Calculated properties

With LDA, we obtain for InAlS2Se (Cmc21) a theoretical smallest direct gap of 1.666 eV.

With r2SCAN, we obtain for Ga2TeS (R3m) (-2% uniaxial strain along [1-100]) a theoretical smallest direct gap of 0.955 eV.

With PBEsol, we obtain for Na₄K₂I₅Cl (C2/m) (on the lattice of Na4Ag2I5Cl) a theoretical smallest direct gap of 3.641 eV.

Calculations on C₄H₄Cl₂ (P1̄) (at 6 GPa) with HSE06+D3 yield a theoretical smallest direct gap of 2.868 eV and a hole mass (harmonic mean over directions) of 1.620 m_e.

With DD-r²SCANH, we obtain for Zr3TiO8 (P-43m) (at 7.5 GPa) a theoretical smallest direct gap of 5.650 eV.

With PBE0, we obtain for PoBiBr (P3m1) (+3% uniaxial strain along [11-20], other dimensions held) a theoretical smallest direct gap of 1.680 eV and a median energy of the optical transitions of 4.154 eV.

With LDA, we obtain for Bi₆O₈S (R3̄) (at 7.5 GPa) a theoretical smallest direct gap of 1.774 eV.

With HSE06, we obtain for SrCu₆F₈ (R3̄) a theoretical smallest direct gap of 1.957 eV.